DFT results

cubic IrHfLiGe (space group #216) by r²SCAN => E_form -0.80 eV atom⁻¹
Ga4PAs2Bi (space group Amm2) by r²SCAN => E_form -0.28 eV atom⁻¹
orthorhombic Hg4ZnSSe4 (space group #44) by PET-MAD-S 1.6 (machine-learned potential) => E_form -0.37 eV atom⁻¹
LaYPt2 (space group Amm2) by optB88-vdW => E_form -1.25 eV atom⁻¹
monoclinic Al2CdZnAs2O2 (space group #4) by r²SCAN => E_form -1.12 eV atom⁻¹
Mo4ZnInC2 (space group P-6m2) by SOGGA11 => E_form -0.14 eV atom⁻¹
In2PbGeI4Br2 (space group Cm) by r²SCAN+rVV10 => E_form -0.79 eV atom⁻¹
tetragonal GaCuBaGe2 (space group #119) by r²SCAN => E_form -0.38 eV atom⁻¹